BeHg3S4 (P-43m), at 0.5 GPa by rSCAN => strong-absorption onset (α = 10 μm⁻¹) 2.366 eV, R at 589 nm 26.25 %, refractive index n (λ = 589 nm) 3.056, k (589 nm) 0.354, refractive index n (λ = 193 nm) 2.300, k (193 nm) 1.496
C<sub>10</sub>H<sub>8</sub>BrSb<sub>3</sub>O<sub>2</sub> (P2<sub>1</sub>/m, #11) by r²SCAN+D3(BJ) => formation energy 0.18 eV atom⁻¹